{"formula": "LuMnO3", "sg": "P63cm", "xc": "vdW-DF2", "bulk modulus [GPa]": 151}